At the HISS level, the H_i–H_i complex in monoclinic hafnium oxide (M_tot = 1 μ_B at q = -1, M_tot = 0 μ_B at q = -2, metastable state at q = -2) (remark: one charge is never the lowest (negative U); the pair isn't bound at some charges; the host also self-traps holes; such values missed their lab check) shows a vertical optical emission energy, defect to valence band, charge -2 before capture of 1.63 eV.